1. diamond cubic Si (space group Fd-3m), interstitial W, in the lowest form on its migration path: PBEsol (remark: the same calculation in r2SCAN missed its lab check) isotropic principal value of the elastic dipole (positive if it expands the crystal) (charge 0) 0.6 eV
2. rocksalt magnesia, Pt at the Mg position, ground-state configuration in each charge state: HSE06 (remark: not checked against measurements) isotropic principal value of the elastic dipole (positive if it expands the crystal) (charge +2, Fermi level at the valence band top) 5.0 eV
3. B2 nickel monoaluminide, Zr at the Al position: PBEsol (remark: not checked against measurements) isotropic principal value of the elastic dipole (positive if it expands the crystal) 10.5 eV
4. B2 ruthenium aluminide (space group Pm-3m), Mn at the Al position: RPBE (remark: not checked against measurements) isotropic principal value of the elastic dipole (positive if it expands the crystal) -1.0 eV
5. zincblende SiGe (space group F-43m), interstitial Cu, atomically ordered alloy, global-minimum geometry for each charge state q: r²SCAN (remark: not checked against measurements) isotropic principal value of the elastic dipole (positive if it expands the crystal) (charge +1, Fermi level at the valence band top) 3.9 eV
6. diamond-cubic germanium, W on a lattice site, ground-state configuration in each charge state: r²SCAN isotropic principal value of the elastic dipole (positive if it expands the crystal) (charge 0) 2.2 eV
7. 3C-SiC (space group F-43m), interstitial Mg, in the lowest form on its migration path: r²SCAN (remark: not checked against measurements) isotropic principal value of the elastic dipole (positive if it expands the crystal) (charge +2, Fermi level at the valence band top) 19.2 eV